According to PBEsol + non-self-consistent spin-orbit coupling on rescaled r2SCAN geometries, a freestanding 1.24 nm thick membrane with (110) surface orientation, made of ruthenium monosilicide (space group Pm-3m) (6 atomic layers, 300 K, current along [001]) (remark: not checked against measurements) has a ballistic conductance per width G/W at -0.2 eV relative to the Fermi level of 12.3 G₀/nm, a ballistic conductance per width G/W at -0.1 eV relative to the Fermi level of 12.1 G₀/nm, a ballistic conductance per width G/W at +0.1 eV relative to the Fermi level of 11.2 G₀/nm and a ballistic conductance per width G/W at +0.2 eV relative to the Fermi level of 10.8 G₀/nm.
At the r2SCAN+rVV10 level, Ir_3/TaC(100) (clean surface) (lowest heaped or upright form) shows a shortest Ir-Ir internuclear distance in the cluster of 2.39 Å, a shortest distance to a surface C atom of 1.93 Å, a net Bader charge of the cluster of -1.23 e, a Hirshfeld-partitioned net spin moment on the supported cluster of 0.0 μ_B and an adhesion energy of the cluster to the support, without cluster relaxation energy (positive = attractive) of 10.34 eV.
According to DD-PBE0, interstitial O in amorphous In-Zn oxide (In:Zn = 1:1) (at a site where it rests at charge 0 as a peroxide ion, with O bonded to Zn at 1.97 Å, In at 2.33 Å, In at 2.40 Å, and O bonded to In at 2.17 Å, Zn at 2.35 Å, In at 2.38 Å, Fermi level at the conduction band minimum, against ½O2) (remark: a learned potential made the glass; not checked against measurements, and a related check on crystals missed; a single hole may be bound too weakly; one site in one model) has a charged-state formation energy (q = -1) of 0.44 eV.
At the r²SCAN level, the hcp Ru(0001) / 1 atomic plane of hcp Ti(0001) / hcp Ru(0001) junction (listed from the bottom up, matched at 16:13:16 surface cells, strained by up to 1.5%, each crystal's close-packed rows turned from the last one's by 14° then 14°) (remark: this method missed its lab check; an idealized interface) shows a work of adhesion W_ad at the Ti/upper Ru interface of 5.13 J m⁻².
At the ωB97M-V//r2SCAN+rVV10 level, the reaction ZrBr2* + F* + SiBr4(g) → ZrBr3* + SiFBr3(g) at a top Zr atom (originally bonded to 6 F) on β-ZrF4(-111) (1.80 nm² cell) (remark: not checked against measurements; a state may be metastable) shows a ligand-uptake reaction energy of -0.05 eV.
According to rev-vdW-DF2//r2SCAN+rVV10, HfCp(NMe2)3 adsorbed on α-quartz SiO2(0001) with 9.7 geminal silanols per nm² (coverage 0.70 per nm², intact) (remark: the same calculation in r2SCAN+rVV10 missed its lab check; at best metastable, as a reacted form is lower in r2SCAN+rVV10) has a binding energy to the surface (negative if bound) of -0.66 eV.
According to r2SCAN-D4//ωB97X-D3(BJ), the gas-phase dissociation Ta(NtBu)(OH)2 → Ta(OH)2 + NtBu (remark: not checked against measurements; a ground state's spin is unsure) has a BDE at 0 K of 5.73 eV.
According to B2GP-PLYP-D3(BJ)//ωB97X-D3(BJ), the gas-phase dissociative electron attachment e⁻ + Ru(cod)(CO) → Ru(CO)⁻ + cod (cod: 1,5-cyclooctadiene) (remark: not checked against measurements; spin-contaminated) has a thermochemical threshold at 0 K of 2.11 eV.
At the RPBE//rev-vdW-DF2 level, the reaction Mo(PF3)* → Mo* + PF3* on Si-terminated Mo3Si(110) (remark: this method puts whole depositions too far uphill) shows an energy of reaction with all species adsorbed separately of 0.08 eV.
At the RPBE//rev-vdW-DF2 level, H2* dissociation to 2 H* on Cp/Ru(10-15) at 2.4 Cp/nm² (1.69 nm² cell) (remark: not checked against measurements; the search may have missed a lower arrangement of the layer) shows an energy of reaction with all species adsorbed separately of -0.57 eV.
According to DD-RSH-CAM, P on O's site in beta-Ga2O3 (space group C2/m) (on the 4i site with 3 Ga neighbours at a mean 1.87 Å) has a d_min(P–O), q = +5 of 1.57 Å, a distance of the P atom from the lattice site, charge +5 of 1.38 Å, a d_min(P–O), q = +1 of 1.70 Å, a distance of the P atom from the lattice site, charge +1 of 0.59 Å, a d_min(P–Ga), q = -1 of 2.17 Å and a distance of the P atom from the lattice site, charge -1 of 0.53 Å.
According to HSE06 on r2SCAN geometries, an O atom (bonded to 2 In and 2 Zn; to 2 In and 1 Zn without the defect; 2.55 Å from the defect) at an O vacancy holding two H (charge 0; as two H on metals; the missing O was bonded to 1 Ga and 3 Zn; nearest metals Zn at 1.7 Å, Zn at 1.9 Å, Zn at 2.5 Å, Ga at 3.1 Å and In at 3.4 Å) in amorphous-phase InGaZnO4 (remark: such values missed their lab check; a learned potential made the glass) has a ¹⁷O quadrupole coupling constant (C_Q) of -4.05 MHz.
At the ωB97M-V//r2SCAN+rVV10 level, atomic H adsorbed on fluorinated monoclinic ZrO2(001), with 7.5 bridging F per nm² (coverage 0.93 per nm²) (remark: not checked against measurements) shows a binding energy to the surface (negative if bound) of -0.87 eV and an adsorption energy referenced to half a gas-phase H2 molecule of 1.49 eV.
At the LDA level, rock-salt Al0.75Sc0.25N with 12.5% of the cations replaced by Ca and 4.17% of the N atoms removed for charge neutrality (stress-free, one quasi-random Al30Sc12Ca6N46 cell) (remark: not checked against measurements) shows a unit-cell parameter a of 4.242 Å.
According to HSE06-D3//r2SCAN+rVV10, acetone adsorbed on hydroxylated α-Al2O3(0001), with 15.3 bridging OH per nm² (coverage 0.73 per nm², intact) (remark: not checked against measurements) has a binding energy to the surface (negative if bound) of -0.64 eV.
At the detailed balance with unit sticking on optB88-vdW//rev-vdW-DF2 level, Al(CH3CH(CH2)CH3)2Br adsorbed on the Al-terminated Al3Ta(110) surface (remark: the same calculation in rev-vdW-DF2 missed its lab check on binding energies; some starts fell apart, so it may be short-lived) shows a log10(k_des/s⁻¹) at 200 °C of 0.9, a log10(k_des/s⁻¹) at 300 °C of 4.0 and a log10(k_des/s⁻¹) at 400 °C of 6.2.